{"formula": "wurtzite-structure Al0.75Sc0.25N with 16.7% of its cation sites occupied by La", "case": "(0001) film at +2% biaxial strain, one quasi-random Al28Sc12La8N48 cell, single domain", "xc": "r²SCAN+rVV10", "remark": "this method missed its lab check", "d33,f along the film normal [pm/V]": 13.62}
{"formula": "bcc Mo(110) / 4 atomic planes of hcp Ti(0001) / bcc W(110) junction", "case": "listed from the bottom up, matched at 15:14:15 surface cells, strained by up to 1.2%, close-packed rows parallel", "xc": "r2SCAN", "remark": "an idealized interface", "interface distance d_int between Ti and the top W [Å]": 2.30, "min. Ti-W bond distance (Ti to top W) [Å]": 2.68}
{"formula": "fully H-covered Si(110) (one terminal H per top Si)", "case": "surface Si atom (bonded to H and 3 Si; level with the surface's top heavy atom; one of 12 alike)", "xc": "HSE06 ΔSCF on r²SCAN+rVV10 geometries", "Si 2p3/2 BE (vs. E_vac, one-point calibration to experiment) [eV]": 104.18, "ΔE_B(Si 2p3/2) relative to the substrate line [eV]": 0.22}
{"formula": "O vacancy with added 2 F near the interface of amorphous SiO2 on amorphous InGaZnO4 (model 2)", "case": "5.7 Å into the amorphous SiO2 from interface 1", "xc": "r2SCAN", "remark": "one site in one model; not checked against measurements", "energy gained by binding 2 separate interstitial F atoms from 5.4 Å into a-SiO2 (positive if bound), E_F at the top of the a-InGaZnO4 valence band [eV]": 6.14, "F binding energy, positive when bound, referenced to 2 separate F_i 5.4 Å into a-SiO2, E_F at mid-gap of a-InGaZnO4 [eV]": 7.65, "BE (positive if bound) vs. 2 separate interstitial F 5.4 Å into a-SiO2, E_F set at the a-InGaZnO4 CBM [eV]": 7.02}